Simulation summary

With r²SCAN+rVV10+SOC, we obtain for Zn2Pb3S5 (space group R3m, #160) an energy of formation of -0.70 eV/atom. With r²SCAN+SOC, we obtain for NbRu3Si4 (space group R3) an energy of formation of -0.55 eV/atom. Calculations on L12 Cu3Au with MACE-MPA-0 (machine-learned potential) yield an energy of formation of -0.03 eV/atom. Experimentally, it has a formation enthalpy of -26.8 kJ/mol, or -0.0694 eV/atom (L12). With DFT (PBEsol), we obtain for CoHf2 (space group P-3m1, #164) an energy of formation of -0.04 eV/atom. With hybrid DFT (HSE06), we obtain for HfZr2Rh (space group P4/mmm) an energy of formation of -0.46 eV/atom. Calculations on VBiSrBaO6 (space group R3, #146) with hybrid DFT (HSE06) yield an energy of formation of -2.32 eV/atom. With r²SCAN+SOC, we obtain for Ru3Nb5 (space group P4/mmm, #123) (remark: doubtful: it includes the strain energy of another functional's geometry) an energy of formation of -0.21 eV/atom. Calculations on Ga3Al2P2Bi3 (space group R3m, #160) with hybrid DFT (HSE06) (remark: doubtful: it includes the strain energy of another functional's geometry) yield an energy of formation of -0.14 eV/atom. Calculations on TlRbCs2F4 (space group P2/m, #10) with PET-MAD-S 1.6+D3(BJ) (machine-learned potential) yield an energy of formation of -2.66 eV/atom. Calculations on ThSrF6 (space group R-3, #148) with hybrid DFT (HSE06) yield an energy of formation of -4.19 eV/atom. With vdW-DF-cx, we obtain for BaSr3Ca2O6 (space group C2/m) (remark: doubtful: it includes the strain energy of another functional's geometry) an energy of formation of -2.94 eV/atom. Calculations on AlMoSb (space group I4mm, #107) with DFT-LDA yield an energy of formation of -0.17 eV/atom. Calculations on W2CuCS2 (space group P3m1) with DFT (r2SCAN) yield an energy of formation of -0.22 eV/atom. With DFT (r2SCAN), we obtain for SnCo (space group P21/m, #11) an energy of formation of 0.25 eV/atom. Experimentally, SnCo (P6/mmm) has a formation enthalpy of -7 kcal/mol (298 K). With DFT (r2SCAN), we obtain for In4PTe3 (space group Pm-3m, #221) an energy of formation of -0.23 eV/atom. With PET-OMat-S (machine-learned potential), we obtain for ZnGaZr6 (space group P-6m2, #187) an energy of formation of -0.20 eV/atom.